DFT results

Calculations on an O atom (bonded to 3 Al at 1.76 to 1.84 Å; 2.2 Å from the defect's centre; 3.6 Å into the amorphous Al2O3 from the interface) at an O vacancy (charge 0; 5.1 Å into the amorphous Al2O3 from the interface) in a stack of all-amorphous Al₂O₃-on-InGaZn₄O₇ stack with r²SCAN ΔSCF on HSE06 geometries (remark: atoms' shifts narrowly missed their lab check; one small model of the interface) yield an oxygen 1s binding energy minus its average over the interior of the amorphous Al₂O₃ lacking the defect of 0.21 eV.
Calculations on an O atom (of a hydroxyl; neighbours Ga at 1.96 Å (which has 6 O), Zn at 2.07 Å (4 O); H at 0.970 Å; 0.97 Å from the defect) at interstitial H (charge -1; as a hydroxyl; nearest metals Ga at 2.4 Å, Ga at 2.6 Å, Zn at 2.6 Å, Zn at 2.8 Å and Zn at 3.0 Å) in amorphous ternary oxide containing gallium and zinc in a mole ratio of 1 to 2 with r²SCAN ΔSCF (remark: a learned potential made the glass; metals trap two of the electrons, and in HSE06 such forms are almost never as stable as charge +1; without the cell's charged background, about 0.2 eV higher per unit of positive charge) yield an EB(O 1s) − ⟨EB(O 1s, defect-free film)⟩ of 1.15 eV.